DFT results

With HSE06 on r2SCAN geometries, we obtain for an O atom (bonded to 1 In and 2 Zn; 3.53 Å from the defect) at an O vacancy holding one H (charge -1; as H on metal; the missing O was bonded to 2 In and 1 Ga; nearest metals Ga at 1.9 Å, In at 2.0 Å, In at 3.1 Å, Zn at 3.1 Å and In at 3.8 Å) in amorphous InGaZnO4 of low density (4.75 g/cm³) (remark: such values missed their lab check; a learned potential made the glass; it may ionize in a larger cell; metals trap two of the electrons, and in HSE06 such forms are almost never as stable as charge +1) a nuclear quadrupole coupling constant C_Q of ¹⁷O of 4.55 MHz.